* gallium(III) sulfide (space group I4_1md), CB electrons: HSE06 + spin-orbit coupling thermoelectric power (TEP) at 300 K with doping of 1e+18 per cubic centimetre -408 μV/K, thermoelectric power (TEP) at 300 K with doping of 1e+19 per cubic centimetre -240 μV/K, thermoelectric power (TEP) at 300 K with doping of 1e+20 per cubic centimetre -138 μV/K, thermoelectric power (TEP) at 300 K with doping of 1e+21 per cubic centimetre -43 μV/K
* Ti3TeO8 (space group P1), CB electrons: r2SCAN + spin-orbit coupling thermoelectric power (TEP) at 300 K with doping of 1e+18 per cubic centimetre -722 μV/K, thermoelectric power (TEP) at 300 K with doping of 1e+19 per cubic centimetre -524 μV/K, thermoelectric power (TEP) at 300 K with doping of 1e+20 per cubic centimetre -328 μV/K, thermoelectric power (TEP) at 300 K with doping of 1e+21 per cubic centimetre -142 μV/K
* defect chalcopyrite cadmium gallium telluride, p-type conduction: r2SCAN + spin-orbit coupling thermoelectric power (TEP) at 300 K with doping of 1e+18 per cubic centimetre 398 μV/K, thermoelectric power (TEP) at 300 K with doping of 1e+19 per cubic centimetre 227 μV/K, thermoelectric power (TEP) at 300 K with doping of 1e+20 per cubic centimetre 119 μV/K, thermoelectric power (TEP) at 300 K with doping of 1e+21 per cubic centimetre 39 μV/K
* PbZnF6 (space group R-3), holes: r2SCAN + spin-orbit coupling thermoelectric power (TEP) at 300 K with doping of 1e+18 per cubic centimetre 776 μV/K, thermoelectric power (TEP) at 300 K with doping of 1e+19 per cubic centimetre 578 μV/K, thermoelectric power (TEP) at 300 K with doping of 1e+20 per cubic centimetre 379 μV/K, thermoelectric power (TEP) at 300 K with doping of 1e+21 per cubic centimetre 182 μV/K
* ordered In0.125Ga0.875N (space group Cm), p-type conduction: HSE06 + spin-orbit coupling thermoelectric power (TEP) at 300 K with doping of 1e+18 per cubic centimetre 611 μV/K, thermoelectric power (TEP) at 300 K with doping of 1e+19 per cubic centimetre 414 μV/K, thermoelectric power (TEP) at 300 K with doping of 1e+20 per cubic centimetre 225 μV/K, thermoelectric power (TEP) at 300 K with doping of 1e+21 per cubic centimetre 83 μV/K
* zinc-blende beryllium oxide, CB electrons: r2SCAN + spin-orbit coupling thermoelectric power (TEP) at 300 K with doping of 1e+18 per cubic centimetre -496 μV/K, thermoelectric power (TEP) at 300 K with doping of 1e+19 per cubic centimetre -300 μV/K, thermoelectric power (TEP) at 300 K with doping of 1e+20 per cubic centimetre -125 μV/K, thermoelectric power (TEP) at 300 K with doping of 1e+21 per cubic centimetre -31 μV/K
* CaBi2O4 (space group C2/c), electrons: r2SCAN + spin-orbit coupling thermoelectric power (TEP) at 300 K with doping of 1e+18 per cubic centimetre -563 μV/K, thermoelectric power (TEP) at 300 K with doping of 1e+19 per cubic centimetre -367 μV/K, thermoelectric power (TEP) at 300 K with doping of 1e+20 per cubic centimetre -188 μV/K, thermoelectric power (TEP) at 300 K with doping of 1e+21 per cubic centimetre -52 μV/K
* CdGa2SnAs4 (space group I-42m), holes: HSE06 + spin-orbit coupling thermoelectric power (TEP) at 300 K with doping of 1e+18 per cubic centimetre 378 μV/K, thermoelectric power (TEP) at 300 K with doping of 1e+19 per cubic centimetre 216 μV/K, thermoelectric power (TEP) at 300 K with doping of 1e+20 per cubic centimetre 99 μV/K, thermoelectric power (TEP) at 300 K with doping of 1e+21 per cubic centimetre 39 μV/K
* CrB-type tantalum monoboride, CB electrons: r2SCAN + spin-orbit coupling (remark: The undoped crystal's own electrons and holes change the coefficient by 10 μV/K or more up to 10²¹ per cm³ at 300 K, up to 10²¹ at 600 K and up to 10²¹ at 900 K, and the second set's often at heavier doping and lower temperature too. Those values hang on the overlap, and on giving electrons and holes the same relaxation time. r2SCAN can close a real gap. HSE06 gives these bands no gap) thermoelectric power (TEP) at 300 K with doping of 1e+18 per cubic centimetre -13 μV/K, thermoelectric power (TEP) at 300 K with doping of 1e+19 per cubic centimetre -13 μV/K, thermoelectric power (TEP) at 300 K with doping of 1e+20 per cubic centimetre -13 μV/K, thermoelectric power (TEP) at 300 K with doping of 1e+21 per cubic centimetre -12 μV/K
* beta-yttrium disilicate, p-type conduction: r2SCAN + spin-orbit coupling thermoelectric power (TEP) at 300 K with doping of 1e+18 per cubic centimetre 688 μV/K, thermoelectric power (TEP) at 300 K with doping of 1e+19 per cubic centimetre 490 μV/K, thermoelectric power (TEP) at 300 K with doping of 1e+20 per cubic centimetre 297 μV/K, thermoelectric power (TEP) at 300 K with doping of 1e+21 per cubic centimetre 132 μV/K
* lithium trihydrogen selenite (space group Pc), CB electrons: HSE06 + spin-orbit coupling thermoelectric power (TEP) at 300 K with doping of 1e+18 per cubic centimetre -617 μV/K, thermoelectric power (TEP) at 300 K with doping of 1e+19 per cubic centimetre -420 μV/K, thermoelectric power (TEP) at 300 K with doping of 1e+20 per cubic centimetre -228 μV/K, thermoelectric power (TEP) at 300 K with doping of 1e+21 per cubic centimetre -78 μV/K
* Sn2In2CuAgS8 (space group Imm2), p-type conduction: r2SCAN + spin-orbit coupling (remark: The undoped crystal's own electrons and holes change the coefficient by 10 μV/K or more up to 10¹⁸ per cm³ at 600 K and up to 10¹⁹ at 900 K, and the second set's often at heavier doping and lower temperature too. Those values, of which some even have their sign reversed, hang on the gap, and on giving electrons and holes the same relaxation time. r2SCAN usually makes a gap too narrow. HSE06 gives these bands a gap of 1.38 eV) thermoelectric power (TEP) at 300 K with doping of 1e+18 per cubic centimetre 730 μV/K, thermoelectric power (TEP) at 300 K with doping of 1e+19 per cubic centimetre 532 μV/K, thermoelectric power (TEP) at 300 K with doping of 1e+20 per cubic centimetre 334 μV/K, thermoelectric power (TEP) at 300 K with doping of 1e+21 per cubic centimetre 140 μV/K
* GeRuSe (space group Pmn2_1), p-type conduction: r2SCAN + spin-orbit coupling (remark: The undoped crystal's own electrons and holes change the coefficient by 10 μV/K or more up to 10¹⁸ per cm³ at 600 K and up to 10²⁰ at 900 K, and the second set's often at heavier doping and lower temperature too. Those values, of which some even have their sign reversed, hang on the gap, and on giving electrons and holes the same relaxation time. r2SCAN usually makes a gap too narrow. HSE06 gives these bands a gap of 1.10 eV) thermoelectric power (TEP) at 300 K with doping of 1e+18 per cubic centimetre 646 μV/K, thermoelectric power (TEP) at 300 K with doping of 1e+19 per cubic centimetre 449 μV/K, thermoelectric power (TEP) at 300 K with doping of 1e+20 per cubic centimetre 258 μV/K, thermoelectric power (TEP) at 300 K with doping of 1e+21 per cubic centimetre 113 μV/K
* TaS4 (space group C2/c), p-type conduction: HSE06 + spin-orbit coupling thermoelectric power (TEP) at 300 K with doping of 1e+18 per cubic centimetre 614 μV/K, thermoelectric power (TEP) at 300 K with doping of 1e+19 per cubic centimetre 416 μV/K, thermoelectric power (TEP) at 300 K with doping of 1e+20 per cubic centimetre 221 μV/K, thermoelectric power (TEP) at 300 K with doping of 1e+21 per cubic centimetre 59 μV/K
* indium oxide (space group Pnma), p-type conduction: r2SCAN + spin-orbit coupling (remark: The undoped crystal's own electrons and holes change the coefficient by 10 μV/K or more up to 10¹⁸ per cm³ at 600 K and up to 10¹⁹ at 900 K, and the second set's often at heavier doping and lower temperature too. Those values, of which some even have their sign reversed, hang on the gap, and on giving electrons and holes the same relaxation time. r2SCAN usually makes a gap too narrow. HSE06 gives these bands a gap of 1.68 eV) thermoelectric power (TEP) at 300 K with doping of 1e+18 per cubic centimetre 705 μV/K, thermoelectric power (TEP) at 300 K with doping of 1e+19 per cubic centimetre 507 μV/K, thermoelectric power (TEP) at 300 K with doping of 1e+20 per cubic centimetre 312 μV/K, thermoelectric power (TEP) at 300 K with doping of 1e+21 per cubic centimetre 136 μV/K
* ZnCaO2 (space group P3_121), CB electrons: r2SCAN + spin-orbit coupling thermoelectric power (TEP) at 300 K with doping of 1e+18 per cubic centimetre -376 μV/K, thermoelectric power (TEP) at 300 K with doping of 1e+19 per cubic centimetre -188 μV/K, thermoelectric power (TEP) at 300 K with doping of 1e+20 per cubic centimetre -56 μV/K